We ran r²SCAN on rhombohedral ordered In0.2Al0.8N (R-3m, #166) (-1.6% biaxial strain in the (0001) plane) (remark: without LO-TO splitting) and found that its highest zone-center phonon is 843 cm⁻¹. When HgPb3S2Se2 (Pmm2) is calculated with PBEsol, the density of states within about 0.2 eV of the Fermi level is 0.099 states/eV per atom. When Cd2Sn2P3Sb (C2) is calculated with r²SCAN, the formation energy is -0.13 eV per atom. We ran LDA on rhombohedral RbIO3 (R3m, #160) and found that its formation energy is -1.33 eV per atom. When tetragonal Na2CdGeS4 (I-42m, #121) is calculated with vdW-DF3-opt1, the volume is 20.7 Å³ per atom. We ran PET-OMat-S+D3(BJ) (machine-learned potential) on Al2S2IBr (Cm) and found that its lowest optical phonon at the zone centre (negative if imaginary) is 37.28 cm⁻¹. When Ca2In3GaTe8 (Pm) (+1.2% biaxial strain in the (010) plane) is calculated with PBEsol (remark: without LO-TO splitting), the highest zone-center phonon is 209 cm⁻¹. We ran DD-r2SCANH on tetragonal Mg3GeS4 (I-42m, #121) and found that its calculated smallest direct gap is 3.321 eV. When Fe2Ta2TeSe5 (Pm) is calculated with r2SCAN+D3(BJ) (remark: not the ground state), the density of states within about 0.4 eV of the Fermi level is 0.324 states/eV per atom, the spin polarisation near the Fermi level is -54.48 %, the highest zone-centre vibration of the computed cell is 306.1 cm⁻¹, the largest spin moment on one atom is 2.991 μB and the energy of mixing from FeTaTe3 and FeTaSe3 in the P21/m structure is 3.397 meV/atom. We ran PBEsol on hexagonal VIrCo (P63/mmc, #194) and found that its lowest optical phonon at the zone centre (negative if imaginary) is 119.4 cm⁻¹. We ran r2SCAN+D3(BJ) on monoclinic Fr2Ga2P2O (C2/m, #12) and found that its static dielectric constant is 11.1. When tetragonal Ga6P2As3Sb (P-4m2, #115) is calculated with HSE06, the lowest optical phonon at the zone centre (negative if imaginary) is 51.71 cm⁻¹.